Computed values

formula & space group & method & formation enthalpy [eV atom⁻¹] \\
\hline
trigonal YRhGaSb$_3$ & P$\bar{3}$m1 & r2SCAN+rVV10 & -0.67 \\